Computed values

crystal & space group & case & method & total magnetic moment per atom [μB/atom] \\
\hline
monoclinic Ni₈PtCo₂ (001) surface & C2/m, monoclinic & thickness t = 10.7 Å & BEEF-vdW & 0.8 \\
tetragonal Al₂Co₄NbTa & P4/mmm, tetragonal & - & DFT-LDA & 0.4 \\